DFT results

At the r²SCAN+rVV10 level, orthorhombic LaInO3 shows a computed largest Eg near the Fermi energy of 3.535 eV and a computed energy separation between the highest filled and lowest empty states of 3.535 eV.
At the HSE06 level, Cd substituting for Bi in BaPd4Bi2 (space group P42/mnm) (1 in 8) shows a ΔE_sub of 0.37 eV.
At the MACE-MPA-0 (machine-learned potential) level, Zr2NiPt (space group Pmc21) shows a Debye temperature from elastic wave velocities of 255.5 K.
According to HSE06, Cu incorporated on the Ir sublattice (site 2 of 2) in VMoIr6 (space group P-6m2) (8.33% Cu doping) has an average DOS within approximately ±0.4 eV of the Fermi level of 0.403 states/eV per atom.
According to HSE06, the PbAl2TiO6(0 0 1) surface (space group C2/c) (11.1 Å slab) has a mean distance to the closest neighbouring atom of 1.850 Å, a z_max − z_min of the slab's atomic positions of 9.655 Å and a smallest interatomic separation of 1.724 Å.
At the PBEsol level, the Hf2IrAl3(10-10) surface (space group P6_3/mmc) (9.0 Å slab) shows a work function φ of 3.88 eV.
At the r2SCAN level, Ga incorporated on the Ge sublattice (site 1 of 2) in ordered Ge1.5Si1.5N4 (space group P3) (1-in-6 replacement) shows a unit-cell edge length a of 7.992 Å, a lattice constant c of 5.828 Å, a mean distance between the dopant and its 4 nearest neighbours of 1.898 Å and a lattice volume change on a per-atom basis of 0.953 %.
According to HSE06, CsC2N5 (space group C2/c) (remark: doubtful: it relaxed to a cell whose proportions differ from the given one's by over 8%) has a computed Eg^dir of 5.915 eV.
According to HSE06, Nb incorporated on the Zr sublattice (site 1 of 4) in Zr5Te6 (space group P-3m1) (1-in-15 replacement) has an average DOS within approximately ±0.4 eV of the Fermi level of 0.444 states/eV per atom.
According to PET-MAD-S 1.6 (machine-learned potential), the (11-20) surface of FrLuS2 (space group P63/mmc) (9.9 Å film) has a γ_surf of 0.50 J/m^2.
According to LDA, PuIn (space group P4/mmm) has a V/N of 22.7 Å^3/atom.
At the SG4 level, Zn incorporated on the Co sublattice in Zr6CoSi2 (space group P31m) (1-in-6 replacement) shows an average DOS within approximately ±0.4 eV of the Fermi level of 1.032 states/eV per atom.
At the PBEsol level, Zn incorporated on the In sublattice in Sc3In2Al2N7 (space group R-3m) (16.7% Zn doping) (remark: doubtful) shows a largest local spin magnetic moment μ_spin of 0.043 μB.
At the r2SCAN level, Cd6S5Se (space group Cm) shows a unit-cell edge length a of 15.46 Å, a lattice parameter b of 4.197 Å and a lattice constant c of 9.971 Å.
At the r²SCAN+D3(BJ) level, S substituting for I in a sheet of CaTlTeI (1 in 9) shows a ΔE_sub of 1.87 eV.
At the HISS level, the Mg5Ni(1 1 0) surface (space group P4/mmm) (8.8 Å slab) shows an average DOS within approximately ±0.2 eV of the Fermi level of 0.413 states/eV per atom.
At the r2SCAN level, the half-Heusler YbPtSb(1 1 0) surface (4.6 Å slab) shows a mean distance to the closest neighbouring atom of 2.673 Å, a z_max − z_min of the slab's atomic positions of 2.647 Å and a smallest interatomic separation of 2.659 Å.
At the HSE06 level, Ag incorporated on the Ge sublattice in GeSb4S7 (space group P2_1/m) (1-in-4 replacement) shows a computed largest Eg near the Fermi energy of 1.577 eV and a computed energy separation between the highest filled and lowest empty states of 0.000 eV.
According to LDA, a 2D slab of SrI2 (space group R-3m) (layer number N = 1) has an EA of 3.04 eV.
At the HSE06+D3 level, a 2D slab of KSnFBr2 (space group P2_1/m) (layer number N = 1) shows an ionization potential (IP) of 6.46 eV.
According to r2SCAN, the neutral Li interstitial in YGe2TaO8 (space group I-4) (24-atom supercell) has a largest displacement magnitude among host-lattice atoms of 0.171 Å.
According to r²SCAN+SOC, the (110) surface of TaWMo2 (space group P4/mmm) (6.7 Å film) has a work function φ of 4.75 eV.
According to LDA, Ge incorporated on the Sb sublattice in ordered YAs0.75Sb0.25 (space group Cmmm) (1-in-4 replacement) (remark: doubtful: it includes the strain energy of another functional's geometry) has a ΔE_sub of 0.96 eV.
According to rev-vdW-DF2, NbMo2SSe5 (space group Cm) has an average DOS within approximately ±0.4 eV of the Fermi level of 0.394 states/eV per atom.
At the r2SCAN level, a neutral Ga antisite on the As site (site 2 of 2) in Ga3Al3P4As2 (space group Cm) (36-atom supercell) (remark: doubtful: the moment doesn't fit the electron count, so bands are partly filled on this k-mesh) shows a total magnetic moment per cell of 1.037 μB and a largest local spin magnetic moment μ_spin of 0.171 μB.
According to PET-OMAD-S (machine-learned potential), CaPdCuGa (space group R3m) has a second-order elastic constant C44 of 15.48 GPa, a Poisson's ratio νH in the Hill approximation of 0.294, a polycrystalline P-wave velocity of 3.767 km/s, a shear sound speed (polycrystalline) of 2.033 km/s and a Debye temperature from elastic wave velocities of 252.5 K.
According to HSE06, the Pd6CuAs(1 0 0) surface (space group I4/mmm) (6.1 Å slab) has a computed band gap of 0.00 eV.
According to r2SCAN, O substituting for S (site 2 of 4) in Ag2ZnSiS4 (space group Pc) (1 in 16) has a ΔE_sub of -1.64 eV.
According to SevenNet-0 (machine-learned potential), B substituting for C in MgCN2 (space group I-42d) (1 in 8) has a ΔE_sub of 0.40 eV.
According to PBEsol, Zn incorporated on the Ga sublattice in Ca6MgGa (space group C2/m) (1-in-4 replacement) has a unit-cell edge length a of 7.575 Å, a lattice parameter b of 7.586 Å, a lattice constant c of 10.04 Å, a mean distance between the dopant and its 8 nearest neighbours of 3.263 Å and a lattice volume change on a per-atom basis of 0.200 %.
According to r²SCAN+D3(BJ)-ATM, a neutral vacant Ga site (site 5 of 6) in InGa6P2As5 (space group Imm2) (28-atom cell, chemical potentials of the pure elements) has a defect formation energy of 4.24 eV.
At the WC level, the NiCuAl(0 0 1) surface (space group Cmcm) (9.5 Å slab) shows a work function φ of 4.79 eV.